First-principles data

With WC, we obtain for BaMgRh2N2 (P4/mmm) a formation energy of -0.35 eV per atom.

With r2SCAN+D3(BJ), we obtain for Te3SeO8 (Ama2) a formation energy of -0.97 eV per atom.

With HSE06, we obtain for YCuSSe (P3m1) (remark: doubtful: it includes the strain energy of another functional's geometry) a formation energy of -1.54 eV per atom.

Calculations on Al3PAsSb (C222) with PET-OMat-S (machine-learned potential) yield a formation energy of -0.38 eV per atom.

Calculations on Pb2HgS3 (Cmcm) with HSE06 yield a formation energy of -0.39 eV per atom.

With optPBE-vdW, we obtain for RuPtAl2 (P4/mmm) a formation energy of -0.92 eV per atom.

Calculations on Al2B (P63/mmc) with SCAN+rVV10 yield a formation energy of 0.18 eV per atom.

With r2SCAN+rVV10, we obtain for ScNi2B2 (C2/c) a formation energy of -0.58 eV per atom.

With HSE06, we obtain for RbNaLi2Te2 (P4mm) (remark: doubtful: it includes the strain energy of another functional's geometry) a formation energy of -1.13 eV per atom.

With PET-OMAD-S (machine-learned potential), we obtain for CsRb2KH4 (Cmmm) a formation energy of -0.19 eV per atom.

Calculations on Cd3Zn2Se4Te (Cm) with MACE-MPA-0 (machine-learned potential) yield a formation energy of -0.62 eV per atom.

With LDA, we obtain for ordered Cd0.25Zn0.75S (P-4m2) a formation energy of -0.86 eV per atom.

Calculations on Zr4GeC2S (P-6m2) with rev-vdW-DF2 yield a formation energy of -1.23 eV per atom.

With HSE06, we obtain for Zn6SeTe5 (R3) (remark: doubtful: it includes the strain energy of another functional's geometry) a formation energy of -0.64 eV per atom.

With PBEsol, we obtain for Cs3RbTlBr5 (P1) a formation energy of -1.69 eV per atom.

Calculations on ordered Ba0.5Sr0.5O (P4/mmm) with MS-B86bl yield a formation energy of -2.51 eV per atom.

Calculations on InGa3As2Sb2 (R3m) with revTPSS (remark: doubtful: it includes the strain energy of another functional's geometry) yield a formation energy of -0.12 eV per atom.

Calculations on CsLiSe (P4/nmm) with PET-OMat-S (machine-learned potential) yield a formation energy of -1.19 eV per atom.

Calculations on PbSi2Ge3 (P3m1) with PET-OMAD-S (machine-learned potential) yield a formation energy of 0.18 eV per atom.

With LDA, we obtain for LiYS2 (P-3m1) a formation energy of -2.11 eV per atom.

Calculations on ZrTi3N4O2 (Cm) with HSE06 yield a formation energy of -2.07 eV per atom.

With r2SCAN+rVV10, we obtain for MoNi (Pmma) (remark: doubtful: it includes the strain energy of another functional's geometry) a formation energy of 0.02 eV per atom.

With PET-OMAD-S (machine-learned potential), we obtain for Sn3Te2I2 (C2/m) a formation energy of -0.43 eV per atom.

With WC, we obtain for PbGe7 (I-42m) (remark: doubtful: it includes the strain energy of another functional's geometry) a formation energy of 0.10 eV per atom.